Computed values

Q: What does HSE06 hybrid DFT give for RbLiCdS₂ (C2/m, monoclinic)?
A: The shortest nearest-neighbor distance is 2.455 Å.

Task: estimate the r²SCAN+D3(BJ) result for HfSn₂S₆ (C2/m, monoclinic).
Answer: unit-cell edge length a 13.39 Å, b lattice parameter 3.641 Å, cell parameter along the c axis 8.758 Å, ρ_calc 4.904 g/cc, average nearest-neighbor distance ⟨d_NN⟩ 2.550 Å and lattice parameter β (conventional cell) 105.3 deg

Q: What does rVV10 give for a 2D slab of Bi₂Sb₄S₄Te₅ (Cm, monoclinic) (layer count 1)?
A: The E_form is -0.2 eV atom⁻¹.

Q: What does HSE06+D3(BJ) give for ordered In₀.₅Ga₀.₅Se₀.₈₇₅Te₀.₁₂₅ (Pm, monoclinic)?
A: The calculated largest energy gap near the Fermi level is 1.242 eV and the calculated E_LUMO − E_HOMO is 1.242 eV.

Task: estimate the EAM (force field) result for the (10-10) surface of Ti₃W₃Al₂ (R32, rhombohedral) (film 4.1 angstroms in thickness).
Answer: γ_surf 1.5 J/m^2

Task: estimate the HSE06 hybrid DFT result for the (100) surface of SrMgAg (P4/nmm, tetragonal) (film 6.8 angstroms in thickness).
Answer: E_vac − E_F 3.0 eV

Q: What does MACE-MPA-0 (machine-learned potential) give for a neutral tantalum antisite on the iron site (Ta_Fe) in TaFeAs (Pnma, orthorhombic) (24 atoms per supercell, pure elements as reference)?
A: The defect formation enthalpy ΔH_f is 1.5 eV.

Q: What does r2SCAN meta-GGA give for the (11-20) surface of ScZr2Rh4Zn (R-3m) (11.2 Å film)?
A: The average nearest-neighbor distance ⟨d_NN⟩ is 2.676 Å, the separation of the film's two opposite outermost atomic planes is 9.423 Å and the shortest nearest-neighbor distance is 2.574 Å.